HSE predicts that MgCd2Y3Au2Ag (#38) (ordered, space group Amm2, 33% unlike pairs) has a density of states within about 0.4 eV of the Fermi level of 0.564 states/eV per atom. GGA-PBEsol gives Sr3TiFe2O9 (#123) (+0.8% strain applied along the [110] axis) a density of states within about 0.4 eV of the Fermi level of 0.204 states/eV per atom, a spin polarisation near the Fermi level of -33.20 %, a largest spin moment on one atom of 2.671 μB, an energy relative to the unstrained cell of 0.539 meV/atom and a uniaxial stress, positive in tension of 2.133 GPa. r²SCAN predicts that Sc4TiMnPt6 (#164) has a density of states within about 0.4 eV of the Fermi level of 0.618 states/eV per atom, a spin polarisation near the Fermi level of -8.06 % and a largest spin moment on one atom of 3.849 μB. optB88-vdW gives ordered Ta0.25Nb0.75CoP (#6) (under 3 GPa pressure) a density of states within about 0.4 eV of the Fermi level of 0.699 states/eV per atom. GGA-PBEsol gives IrSnTe4 (#12) a density of states within about 0.4 eV of the Fermi level of 0.416 states/eV per atom. HSEsol predicts that Al9Y3N2 (#164) (cell parameters taken from Al9In3N2) has a density of states within about 0.4 eV of the Fermi level of 0.348 states/eV per atom. N12 gives neptunium disilicide (#15) ((010) biaxial strain, ε = +3%) a density of states within about 0.4 eV of the Fermi level of 1.683 states/eV per atom and a largest spin moment on one atom of 3.543 μB. r²SCAN gives Ti3VS6Se2 (#156) (cell parameters taken from W3VS6Se2) a density of states within about 0.4 eV of the Fermi level of 0.335 states/eV per atom, a spin polarisation near the Fermi level of 3.27 % and a largest spin moment on one atom of 0.951 μB. GGA-PBEsol predicts that MgMnRu2 (#166) ((0001) biaxial strain, ε = -1.5%) has a density of states within about 0.4 eV of the Fermi level of 1.064 states/eV per atom, a largest spin moment on one atom of 2.283 μB, an energy relative to the unstrained cell of 7.458 meV/atom and a mean in-plane stress, positive in tension of -6.011 GPa. rMS-RPBEl gives ordered ScAs0.5Sb0.5 (#123) a density of states within about 0.4 eV of the Fermi level of 0.150 states/eV per atom. optB88-vdW gives molybdenum dioxide (#205) a density of states within about 0.4 eV of the Fermi level of 0.490 states/eV per atom, a spin polarisation near the Fermi level of 21.99 % and a largest spin moment on one atom of 1.538 μB. GGA-PBEsol predicts that Ti5CrMn6 (#71) (+3% strain applied along the [010] axis) has a density of states within about 0.4 eV of the Fermi level of 0.961 states/eV per atom, an energy relative to the unstrained cell of 10.85 meV/atom and a uniaxial stress, positive in tension of 9.057 GPa. WC predicts that LaCu3O4 (Pm-3n) (at 12 GPa) has a density of states within about 0.4 eV of the Fermi level of 0.384 states/eV per atom. r²SCAN predicts that Ta11Cr (#65) (under 8 GPa pressure) has a density of states within about 0.4 eV of the Fermi level of 1.153 states/eV per atom. LDA predicts that Si3NbO8 (#65) has a density of states within about 0.4 eV of the Fermi level of 0.109 states/eV per atom. GGA-PBEsol predicts that Y3MoO6 (#148) ((10-10) biaxial strain, ε∥ = +3%, ε⊥ = 0) (remark: doubtful: a missing or small moment may come from starting with too little spin, or none) has a density of states within about 0.4 eV of the Fermi level of 0.622 states/eV per atom, an energy relative to the unstrained cell of 23.18 meV/atom and a mean in-plane stress, positive in tension of 9.078 GPa.